MgPt2Si in P63/mmc, (10-16) surface by DFT-r2SCAN => surface energy 1.43 J m⁻²
Cu3PaTe4 in P-43m, (211) surface by r2SCAN+rVV10 (remark: perhaps lowered by a distortion) => surface energy 0.44 J m⁻²